Simulation summary

Within ωB97X-D3(BJ), the gas-phase abstraction Co(Me-amd)2 + H → Co(CH3NC(CH2)NCH3)(Me-amd) + H2 (Me-amd: N,N'-dimethylacetamidinate) (remark: a ground state's spin is unsure) is found to have a Hirshfeld charge q(Co) in the first product of 0.37 e.